Computed values

formula, case, theory, Hirshfeld charge at the TS geometry of the Zr atom taking part in the reaction [e]
low-cristobalite SiO₂(101) carrying 4.9 single (Q³) SiOH groups per 100 Å², "reaction O-H* + ZrCp(NMe2)3 → O-Zr(NMe2)3* + CpH (first ligand exchange), in-plane supercell area of 1.63 nm²", r2SCAN+rVV10, 0.96